First-principles data

crystal & case & method & remark & segregation energy from a substitutional site in bulk Al (negative if bound) (most stable site) [eV] \\
\hline
Ga at the Σ11 (113)[1-10] symmetric tilt grain boundary in fcc Al & one solute atom per 0.93 nm² & r2SCAN meta-GGA & this method missed its lab check & -0.14 \\